* YAg4 (I4/m): r²SCAN C11 120 GPa, C12 74.1 GPa, C13 80.8 GPa, C33 103 GPa, C44 42.1 GPa, C66 36.4 GPa
* AgTaWO6 (R3): r²SCAN C11 204 GPa, C12 110 GPa, C13 99.6 GPa, C33 234 GPa, C44 21.1 GPa, C14 22.6 GPa